Computed values

r2SCAN+SOC predicts that Ni6InSn (space group P-6m2) has a density of states within about 0.2 eV of the Fermi level of 1.027 states/eV per atom. OFR2 predicts that Ta2VSi2C5 (space group P3m1) has a density of states within about 0.2 eV of the Fermi level of 0.406 states/eV per atom. LAK predicts that TaSi2C3 (space group P3m1) has a density of states within about 0.2 eV of the Fermi level of 0.316 states/eV per atom. LDA predicts that RhRuAl2 (space group Fm-3m) has a density of states within about 0.2 eV of the Fermi level of 0.285 states/eV per atom, a mean Fermi velocity of 8.075 10⁵ m/s, a shear modulus (Hill average) of 133.1 GPa, a Young's modulus (Hill average) of 334.8 GPa, an elastic constant C11 of 413.1 GPa and an elastic constant C12 of 139.4 GPa. LDA gives PdNb2S4Se2 (space group C2/m) a density of states within about 0.2 eV of the Fermi level of 0.179 states/eV per atom. LDA predicts that V4PdZn (space group P4/mmm) (on the lattice of V4NiZn) has a density of states within about 0.2 eV of the Fermi level of 0.980 states/eV per atom. PBEsol+SOC predicts that TiV4W (space group F-43m) has a density of states within about 0.2 eV of the Fermi level of 1.495 states/eV per atom. HSE06 gives PdFeOTe (space group P4/nmm) (at 1.5 GPa) a density of states within about 0.2 eV of the Fermi level of 0.325 states/eV per atom, a spin polarisation near the Fermi level of -0.14 % and a largest spin moment on one atom of 3.713 μB. HSE06 gives ZnNiP (space group F-43m) a density of states within about 0.2 eV of the Fermi level of 0.399 states/eV per atom and a mean Fermi velocity of 7.499 10⁵ m/s. r²SCAN predicts that Lu3AlN (space group Pm-3m) has a density of states within about 0.2 eV of the Fermi level of 0.373 states/eV per atom, a shear modulus (Hill average) of 82.30 GPa, a Young's modulus (Hill average) of 196.6 GPa, an elastic constant C11 of 228.0 GPa, an elastic constant C12 of 47.05 GPa and an elastic constant C44 of 77.26 GPa. LDA gives diamond cubic elemental tin (+2% biaxial strain in the (111) plane) a density of states within about 0.2 eV of the Fermi level of 0.107 states/eV per atom. PBEsol+SOC predicts that CoPdNi4 (space group F-43m) has a density of states within about 0.2 eV of the Fermi level of 1.601 states/eV per atom, a largest spin moment on one atom of 1.974 μB and a largest orbital moment on one atom, in size of 0.121 μB. WC gives TiNbMoCu (space group F-43m) (-0.5% biaxial strain in the (001) plane) a density of states within about 0.2 eV of the Fermi level of 1.003 states/eV per atom and a mean Fermi velocity of 3.361 10⁵ m/s. LDA gives ZrCuSi2 (space group P4/nmm) a density of states within about 0.2 eV of the Fermi level of 0.411 states/eV per atom. WC+SOC predicts that In2Te (space group P-3m1) has a density of states within about 0.2 eV of the Fermi level of 0.330 states/eV per atom and a mean Fermi velocity of 7.820 10⁵ m/s. rMS-RPBEl predicts that TiNiAl4 (space group Amm2) has a density of states within about 0.2 eV of the Fermi level of 0.539 states/eV per atom. PBEsol gives AuCoP (space group F-43m) a density of states within about 0.2 eV of the Fermi level of 0.638 states/eV per atom, a mean Fermi velocity of 4.363 10⁵ m/s, a spin polarisation near the Fermi level of -10.73 %, a shear modulus (Hill average) of 33.64 GPa, a Young's modulus (Hill average) of 94.41 GPa and an elastic constant C11 of 229.6 GPa. HSE06 predicts that gold (Au) (-3% biaxial strain in the (111) plane) has a density of states within about 0.2 eV of the Fermi level of 0.230 states/eV per atom, a mean Fermi velocity of 16.53 10⁵ m/s and a mean in-plane stress, positive in tension of -6.419 GPa. BEEF-vdW gives Ta2Au2In (space group I4/mmm) (on the lattice of Ta2Rh2In) a density of states within about 0.2 eV of the Fermi level of 0.934 states/eV per atom. PBEsol gives V4Mo (space group R-3m) (at 12 GPa) a density of states within about 0.2 eV of the Fermi level of 1.257 states/eV per atom. LDA gives CuAlSn2O6 (space group R3) (at 16 GPa) a density of states within about 0.2 eV of the Fermi level of 0.625 states/eV per atom. HSE06 gives molybdenum diarsenide (MoAs2) (space group C2/m) (-1.6% biaxial strain in the (001) plane) a density of states within about 0.2 eV of the Fermi level of 0.137 states/eV per atom, an energy relative to the unstrained cell of 9.479 meV/atom and a mean in-plane stress, positive in tension of -5.960 GPa. TPSS gives fluorite-type nickel disilicide a density of states within about 0.2 eV of the Fermi level of 0.305 states/eV per atom and a mean Fermi velocity of 6.484 10⁵ m/s. LDA predicts that Ti3RuAl2 (space group P4/mmm) has a density of states within about 0.2 eV of the Fermi level of 1.083 states/eV per atom. r²SCAN gives Ge2Sn4SiC (space group Amm2) (-1.6% uniaxial strain along [100]) a density of states within about 0.2 eV of the Fermi level of 0.141 states/eV per atom, an energy relative to the unstrained cell of 1.745 meV/atom and a uniaxial stress, positive in tension of -1.292 GPa. PBEsol gives Hf2Zr2CN3 (space group P3m1) a density of states within about 0.2 eV of the Fermi level of 0.256 states/eV per atom, a shear modulus (Hill average) of 160.2 GPa, a Young's modulus (Hill average) of 398.3 GPa, an elastic constant C11 of 501.8 GPa, an elastic constant C12 of 154.8 GPa and an elastic constant C13 of 114.7 GPa. r²SCAN gives CsInBr3 (space group Fm-3m) (on the lattice of CsInCl3) (remark: doubtful: the cell isn't fully relaxed) a density of states within about 0.2 eV of the Fermi level of 0.169 states/eV per atom. PBEsol+SOC predicts that Pd2B (space group Pnnm) (-1% uniaxial strain along [001]) has a density of states within about 0.2 eV of the Fermi level of 0.274 states/eV per atom. r²SCAN gives diruthenium trisilicide (Ru2Si3) (space group I4/mmm) a density of states within about 0.2 eV of the Fermi level of 0.399 states/eV per atom, a spin polarisation near the Fermi level of -12.06 %, a largest spin moment on one atom of 0.598 μB, a Drude plasma energy (mean over directions) of 4.676 eV, a Drude plasma energy (in the basal plane) of 4.946 eV and a Drude plasma energy (along c) of 4.084 eV. PBEsol predicts that Mg3ZrAu4 (space group Im-3m) (on the lattice of Mg3ZrIr4) has a density of states within about 0.2 eV of the Fermi level of 0.508 states/eV per atom. rVV10 gives Zr2AgAuZn2 (space group P-6m2) a density of states within about 0.2 eV of the Fermi level of 0.583 states/eV per atom. r2SCAN+SOC predicts that ordered Ta0.5Nb0.5Mo2 (space group P-3m1) has a density of states within about 0.2 eV of the Fermi level of 0.455 states/eV per atom.